Simulation summary

| Crystal | Space group | System | Functional | Minimum optical phonon frequency ω_min at the Γ point (imaginary modes negative) [cm-1] |
|---|---|---|---|---|
| ordered Sn0.5Ge0.5O2 | Cmmm | biaxial ε_∥ = +2%, (001) plane | PBEsol | 127.9 |